First-principles data

Calculations on Fe on Y's site in cubic Y2O3 (space group Ia-3) (charge 0, spin 5/2, on the Y site with 6 O at a mean 2.28 Å, about S6 symmetry, nucleus: O with 1 Fe at 2.13 Å and 3 Y at 2.27 to 2.32 Å, 2.13 Å from the atom with the most spin, mean of 6 alike) with HSE06 yield an a_iso(¹⁷O) of -9.33 MHz, an anisotropic ¹⁷O hyperfine coupling constant b (A∥ = a + 2b) of -2.39 MHz, a ¹⁷O C_Q of -2.34 MHz, a η of 0.20, a Voronoi atomic spin population ρ of 0.105 electrons and a s-orbital spin population in the atom's PAW sphere of 0.006 electrons.